Calculated properties

rev-vdW-DF2 predicts that an ordered monolayer of the alcohol C12H26O (R-OH → RO* + H*, R = dodecyl, H* on a surface anion) on bare m-HfO₂(001) surface (packing density 3.79 molecules/nm², 1 per supercell) (remark: not checked against measurements) has a reaction energy per molecule (from the uncoated surface and the gas, negative if favourable) of -3.02 eV and a reaction energy per area (from the uncoated surface and the gas, negative if favourable) of -11.4 eV/nm². optB88-vdW on rev-vdW-DF2 geometries predicts that an ordered monolayer of the carboxylic acid C7H6O2 (R-COOH → RCOO* + ½ H2, R = phenyl) on bare Ru(0001) substrate (packing density 3.17 molecules/nm², 1 per supercell) (remark: not checked against measurements) has a reaction energy per molecule (from the uncoated surface and the gas, negative if favourable) of -1.75 eV. optB88-vdW on rev-vdW-DF2 geometries predicts that an ordered monolayer of the alcohol C8H18O (R-OH → RO* + ½ H2, R = octyl) on bare Cu(111) (3.64 molecules per nm², 1 per cell) (remark: not checked against measurements) has a reaction energy per molecule (from the uncoated surface and the gas, negative if favourable) of -1.14 eV. BEEF-vdW on rev-vdW-DF2 geometries predicts that an ordered monolayer of the phosphonic acid C4H11O3P (R-PO(OH)2 → RPO3H* + H*, R = butyl, H* on a surface anion) on pristine anatase TiO₂(101) (packing density 5.17 molecules/nm², 2 per supercell) (remark: not checked against measurements; protons moved, so the layer isn't quite the equation's product) has a reaction energy per molecule (from the uncoated surface and the gas, negative if favourable) of -1.48 eV. rev-vdW-DF2 predicts that an ordered monolayer of C6H6O (R-OH → RO* + H*, R = phenyl, H* on a surface anion) on clean α-Al₂O₃(0001) surface (packing density 3.41 molecules/nm², 2 per supercell) (remark: not checked against measurements) has a reaction energy per molecule (from the uncoated surface and the gas, negative if favourable) of -2.20 eV and a reaction energy per area (from the uncoated surface and the gas, negative if favourable) of -7.5 eV/nm². optB88-vdW on rev-vdW-DF2 geometries gives an ordered monolayer of the thiol C11H24S (R-SH → RS* + ½ H2, R = undecyl) on bare Mo(110) substrate (packing density 4.77 molecules/nm², 1 per supercell) (remark: not checked against measurements) a reaction energy per molecule (from the uncoated surface and the gas, negative if favourable) of -3.57 eV.